optB88-vdW//rev-vdW-DF2 run on TiCl4 adsorbed on the silicon-terminated (021) face of the C49 polymorph of TiSi2 (a axis shortest, b axis longest) (remark: the same calculation in rev-vdW-DF2 missed its lab check on binding energies) finished: harmonic free energy of adsorption at 10 Pa (200 °C) = 0.62 eV, harmonic free energy of adsorption at 10 Pa (300 °C) = 0.85 eV, harmonic free energy of adsorption at 10 Pa (400 °C) = 1.07 eV
optB88-vdW//rev-vdW-DF2 run on PH3 adsorbed on the Ru (0001) facet (remark: the same calculation in rev-vdW-DF2 missed its lab check on binding energies; some starts fell apart, so it may be short-lived) finished: harmonic free energy of adsorption at 10 Pa (200 °C) = -0.47 eV, harmonic free energy of adsorption at 10 Pa (300 °C) = -0.25 eV, harmonic free energy of adsorption at 10 Pa (400 °C) = -0.03 eV